paratellurite (TeO2), O-site N (N_{O}), optimal growth conditions for doping, N at -1.03 eV and O at -1.58 eV on a chemical-potential scale where the pure elements are 0
functional: r2SCAN with HSE06 band edges
remark: not checked against measurements
E_f(q = +4, EF = E_VBM): -1.19 eV
E_f(q = +3, EF = E_VBM): -0.07 eV
E_f(q = +2, EF = E_VBM): 1.09 eV
E_f(q = 0, EF = E_VBM): 3.99 eV
E_f(q = -1, EF = E_VBM): 5.29 eV
formation energy (EF = Eg/2): 3.20 eV